La3Ga5SnO14 (P321); G0W0+BSE; refractive index at 589 nm with excitons 1.961
Al2AsSb (R-3m); r2SCAN meta-GGA; volume 20.8 Å³/atom
BiF2Cl(001) surface (Cmcm), 14.3 Å thick film; optB86b-vdW; electron affinity 4.85 eV
Ca4Mg4Si3Ge (I4mm); DFT (PBEsol); energy of formation -0.47 eV/atom
V2Al3(001) surface (P4_132), 8.3 Å thick film; DFT-LDA (remark: doubtful: it includes the strain energy of another functional's geometry); surface energy 1.99 J/m2
Zr4CoNi (I422); DFT-LDA; density of states within about 0.2 eV of the Fermi level 1.196 states/eV per atom
RbCuZnS2 (Cmme); DFT (PBEsol); energy of formation -0.77 eV/atom
Rb3CrH6(110) surface (Fm-3m), 12.3 Å thick film; HSE06 hybrid DFT; net moment 0.30 μB/atom